{"compound": "CoCp2 adsorbed on TiN(111), with a full layer of O in the places of the next N", "system": "adsorbed as the whole molecule, 1.08 per square nanometre", "method": "r2SCAN+rVV10", "remark": "an idealized termination", "net charge of the adsorbed species by Bader partitioning [e]": 0.73, "ΔWF on adsorption [eV]": -3.23, "absolute Hirshfeld spin moment of the adsorbate [μ_B]": 0.22}
{"compound": "AlF3/Mo(110)", "method": "optB88-vdW//rev-vdW-DF2", "remark": "the same calculation in rev-vdW-DF2 missed its lab check", "binding energy to the surface (negative if bound) [eV]": -1.98, "formation energy w.r.t. Al(s) + HF(g) + H2(g) [eV]": -6.05}
{"compound": "hydroxylated hexagonal La2O3(0001), with 10.0 OH per nm²", "system": "reaction O-Hf(NEtMe)3* + H2O → O-Hf(NEtMe)2(OH)* + HNEtMe (co-reactant's ligand exchange; following O-H* + Hf(NEtMe)4 → O-Hf(NEtMe)3* + HNEtMe; the grafted Hf is bonded to one O and one OH of the surface), 1.20 nm² cell", "method": "rev-vdW-DF2//r2SCAN+rVV10", "remark": "r2SCAN+rVV10 missed its lab check on barriers; the barrier may be largely the molecule's release from another site", "activation barrier relative to the adsorbed state [eV]": 0.34, "TS energy vs. separated reactants [eV]": -0.44, "backward barrier from the adsorbed products [eV]": 0.60, "overall energy barrier including desorption (largest rise from any state to a later one) [eV]": 0.51}
{"compound": "interstitial H in amorphous In-Ga-Zn-O with an In:Ga:Zn atomic ratio of 10:1:1", "system": "realization no. 5 of the 177-atom cell", "method": "HISS", "remark": "a learned potential made the glass; not checked against measurements", "conduction band minimum minus the (+1/-1) transition level from the lowest formation energy over sites in each charge state (only the hydride included for -1) [eV]": -1.05, "Ec − E(+1/-1), lowest-energy site for each charge state [eV]": -0.79}
{"compound": "bare Ru(0001)", "system": "reaction [C4H9S]* + MoCl5 → Cl* + [C4H9S]MoCl4 at a full inhibitor layer of butanethiol (bound by BuSH → C4H9S* + ½ H2; 5.7 per nm²), less one molecule per cell,, 1.57 nm² cell", "method": "optB88-vdW//r2SCAN+rVV10", "remark": "not checked against measurements; the separated products may be too high", "reaction energy to the fully separated products, referenced to the separated reactants [eV]": 0.84}
{"compound": "AlSb", "space_group": "F-43m", "system": "shifted antiphase boundary on (110), after sliding sideways from the ideal structure", "method": "PBEsol on r2SCAN geometries", "remark": "not checked against measurements", "fault energy per unit area [mJ/m²]": 487}
{"compound": "N-adatom-decorated AlN(0001)-(2×2) covered with H apart from the reacting site", "system": "reaction Cl* → Cl(g) (desorption of a radical) at a surface Al atom, A = 1.00 nm² per surface cell", "method": "HSE06-D3(BJ)//r2SCAN+rVV10", "remark": "not checked against measurements", "desorption energy (E_des) [eV]": 5.73}
{"compound": "reaction of SiF3-NHSiH3 (SiN cluster model) with liquid water to break the Si-N bond", "system": "microsolvated by 3 additional waters, in pure water, associative channel", "method": "PBE0-D3(BJ)/SMD//B3LYP-D4", "remark": "this method missed its lab check; the change with temperature is unreliable; ωB97M-V's Si-N barriers are far below those from measured etch rates", "log10 of the reaction rate per bond in 1/s from the Eyring equation for pure water at 80 °C": 7.3, "log10 of the reaction rate per bond in 1/s from the Eyring equation for pure water at 160 °C": 6.9}
{"compound": "gas-phase dissociative ionization e⁻ + nPr → C3H6⁺ + H + 2 e⁻", "system": "parent molecule: propyl radical", "method": "B2GP-PLYP-D3(BJ)//ωB97X-D3(BJ)", "remark": "not checked against measurements", "thermochemical threshold at 0 K [eV]": 10.87}
{"compound": "C in place of N at the 180° domain wall on (10-10) in wurtzite AlN", "system": "the zigzag inversion boundary IDB*, charge -1, one defect per 93 Å² of wall, wall moving held flat", "method": "r2SCAN on r2SCAN+rVV10 geometries", "remark": "not checked against measurements", "pristine-wall migration barrier for the same area of wall [eV]": 3.110}
{"compound": "Si2Ti", "space_group": "Fddd", "system": "Zn dissolved, rich limits from the elemental reference phases or the onset of spontaneous vacancy formation, neglecting secondary compound phases", "method": "optB86b-vdW on r2SCAN geometries", "remark": "not checked against measurements", "equilibrium interstitial diffusion activation energy Q in the Ti-rich limit, measured from its lowest-energy site [eV]": 2.96, "equilibrium interstitial diffusion activation energy Q in the Si-rich limit, measured from its lowest-energy site [eV]": 2.14}
{"compound": "wurtzite GaN co-doped with Zn (25% of cation sites) and Hf (25% of cation sites)", "system": "fully relaxed, one Ga24Zn12Hf12N48 SQS, lowest unconstrained polarization switching pathway found for 48 f.u.", "method": "DFT-r2SCAN", "remark": "not checked against measurements", "ferroelectric switching barrier [meV per formula unit]": 72.4}
{"compound": "CH3NCH2/IrSi(011), Si-terminated, axes b < a < c", "method": "optB88-vdW//rev-vdW-DF2", "remark": "the same calculation in rev-vdW-DF2 missed its lab check on binding energies", "harmonic Gibbs free energy of adsorption at 10 Pa and 200 °C [eV]": -0.32, "harmonic Gibbs free energy of adsorption at 10 Pa and 300 °C [eV]": -0.05, "harmonic Gibbs free energy of adsorption at 10 Pa and 400 °C [eV]": 0.21}
{"compound": "tetragonal (P42/nmc) ZrO2 with Ge on 6.25% of the cation sites", "system": "clamped to the polar phase's (001) plane at 0% biaxial strain, in its own lowest orientation, one quasi-random Zr30Ge2O64 cell", "method": "DFT-PBEsol", "remark": "not checked against measurements", "average ion-clamped dielectric constant ε∞": 5.45}
{"compound": "gas-phase reaction CHF3 → CF2 + HF", "method": "r2SCAN-D4//PBE0-D3(BJ)", "remark": "not checked against measurements", "molar enthalpy of reaction at 298 K [kJ mol⁻¹]": 251.6}
{"compound": "GaInO4Zn", "space_group": "R3m", "system": "Pt_{Zn}, ordered structure, charge state +2, 2 unpaired electrons, phonon-carrier scattering neglected, directionally averaged", "method": "PBEsol (partly with r2SCAN force constants) + T-matrix and Boltzmann transport", "remark": "the same calculation in r2SCAN missed its lab check on dopants that give free carriers; the defect's scattering is probably a little low; leaves out scattering by the defect's spin or reorientation; the real, disordered material conducts heat much less well", "300 K lattice thermal conductivity at a defect density of 1E17 cm-3 [W/(m·K)]": 23.2, "κ_lat(300 K) at a defect concentration of 1×10¹⁸ cm⁻³ [W/(m·K)]": 22.8, "phononic thermal conductivity at 300 K with 1 × 10¹⁹ defects per cubic centimetre [W/(m·K)]": 20.7, "lattice thermal conductivity κL (300 K, 1e20 defects/cm³) [W/(m·K)]": 14.2, "lattice thermal conductivity (LTC) with 1 × 10^21 defects/cm^3 at T = 300 K [W/(m·K)]": 6.13}
{"compound": "Pca2₁ HfO2 with 3.12% Mg on cation sites, compensated by vacancies on 1.56% of O sites", "system": "coherently strained (001) film, -3% biaxial, disorder represented by one Hf31MgO63 quasirandom cell, single ferroelectric domain, 1-axis long, 3-axis parallel to the fluorite-referenced polarization", "method": "r2SCAN+rVV10", "remark": "not checked against measurements", "piezoelectric coefficient e33 [C/m2]": -0.29, "piezoelectric coefficient e31 [C/m2]": -0.45, "piezoelectric coefficient e32 [C/m2]": -1.58, "piezoelectric coefficient e15 [C/m2]": 0.05, "piezoelectric coefficient e24 [C/m2]": 0.84}
{"compound": "the gas-phase dissociation SnCl(NH2)2 → Sn(NH2)2 + Cl", "method": "B2GP-PLYP-D3(BJ)//ωB97X-D3(BJ)", "remark": "not checked against measurements", "bond cleavage energy at 0 K [eV]": 1.98}
{"compound": "splitting of adsorbed NH2 into adsorbed NH and one hydrogen adatom on the silicon-terminated (210) face of TiSi (axis lengths b < c < a)", "method": "RPBE//rev-vdW-DF2", "remark": "not checked against measurements", "ΔrE for separately adsorbed species [eV]": -0.22}
{"compound": "MoSi2 thermal ALD with alternating MoCl5 and SiH3CH3 pulses, MoCl5 first, on Si-terminated tetragonal MoSi2(112)", "system": "doses: 10 Pa for 2 s then 100 Pa for 10 s, with 5 s purges", "method": "a mean-field microkinetic model on rev-vdW-DF2 (worse than guessing on published processes)", "remark": "this model missed its lab check; some by-products' volatility is assumed; saturation is unsure, as dense layers rebuild the surface; no growth of MoSi2, with solid MoCl2 favoured; that may be false, as this functional puts deposition too far uphill; not yet steady", "net Mo atom uptake per ALD cycle at 100 °C [atoms/nm²]": 0.00, "net Si atom uptake per ALD cycle at 100 °C [atoms/nm²]": -0.013}
{"compound": "gaseous Zn(CH3CH)(C2H5)", "method": "ωB97X-D3(BJ)", "μ [D]": 0.43}
{"compound": "SiH2Cl2/Cl/Si0.5Ge0.5(100)-(2×1) with 1 ML Cl, i.e. one Cl per surface dimer atom", "system": "adsorbed as the whole molecule, 0.82 per square nanometre", "method": "r2SCAN+rVV10", "remark": "one random arrangement of the alloy", "net charge of the adsorbed species by Bader partitioning [e]": -0.01, "ΔE_vac on adsorption [eV]": 0.26}
{"compound": "Pca2₁ HfO2 with 12.5% La on cation sites, compensated by vacancies on 3.12% of O sites", "system": "zero stress, one Hf28La4O62 special quasirandom structure (SQS)", "method": "DFT (LDA)", "remark": "not checked against measurements", "a-axis length [angstrom]": 5.211, "unit-cell parameter b [angstrom]": 5.049, "unit-cell parameter c [angstrom]": 5.099}
{"compound": "LaRu3Si2", "space_group": "P6/mmm", "system": "r2SCAN structure", "method": "r2SCAN+SOC", "ballistic-limit conductance per cross-sectional area, current crossing the (0001) plane [×10¹⁵ S/m²]": 0.286, "ballistic-limit conductance per cross-sectional area, current crossing the (10-10) plane [×10¹⁵ S/m²]": 0.158, "ballistic-limit conductance per cross-sectional area, current crossing the (11-20) plane [×10¹⁵ S/m²]": 0.156, "ballistic-limit conductance per cross-sectional area, current crossing the (10-11) plane [×10¹⁵ S/m²]": 0.272}